First-principles data

| crystal | space group | case | method | remark | formation energy [eV] |
|---|---|---|---|---|---|
| cubic Fe13Si3 | Pm-3m | neutral missing iron atom (site 2 of 4), 32-atom cell, Fe-rich | HSE06 | doubtful: it includes the strain energy of another functional's geometry | 1.68 |
| trigonal In8Se7S | P3m1 | neutral antisite sulfur on the selenium sublattice (site 5 of 7), 48-atom cell, from the pure elements | r2SCAN+D3(BJ)-ATM | doubtful: it includes the strain energy of another functional's geometry | -0.17 |
| rhombohedral BaPt2CuGa4 | R-3m | neutral antisite platinum on the gallium sublattice (10-fold site), 32-atom cell, from the pure elements | SevenNet-l3i5 (machine-learned potential) | - | -0.18 |
| monoclinic TaW3S7Se | Cm | neutral sulfur self-interstitial, 24-atom cell, from the pure elements | r2SCAN+D3(BJ) | doubtful: the cells may differ in a second way, such as a distortion that only some of them made, so their differences needn't come from the stated change | 2.54 |
| NbNiSn | P63/mmc | neutral Sn vacancy, 36-atom cell, from the pure elements | r2SCAN+rVV10 | - | 2.69 |
| α-KLuW | - | neutral lutetium self-interstitial, 48-atom cell, from the pure elements | r2SCAN+D3(BJ)-ATM | doubtful: the cell isn't fully relaxed | 0.96 |
| PtNi5GeSi5 | Pm | neutral Pt-on-Ni antisite (next to 1 Ge and 5 Si), 24-atom cell, from the pure elements | r2SCAN+rVV10 | - | -0.21 |
| antiperovskite Ca3TlN | - | neutral missing calcium atom, 40-atom cell, from the pure elements | LDA | - | 3.00 |